Calculated properties

[DFT-r2SCAN] Ba1 In1 Sr2 (I4/mmm): density of states within about 0.2 eV of the Fermi level = 0.817 states/eV per atom
[WC] As1 Cu3 S4 (P-43m), -1% uniaxial strain along [110]: density of states within about 0.2 eV of the Fermi level = 0.339 states/eV per atom
[DFT-r2SCAN] Co2 Fe1 (C2/c), +1.2% uniaxial strain along [010]: net moment = 2.05 μB/atom
[PET-OMat-S (machine-learned potential)] Ge1 Mg1 N4 Y2 (I-42m): volume = 15.3 Å³/atom